| Formula | Symmetry | System | Functional | Theoretical E_gap [eV] |
|---|---|---|---|---|
| Rh2B | Pnma | (010) surface, 5.7 Å film | HSE06 | 0.0 |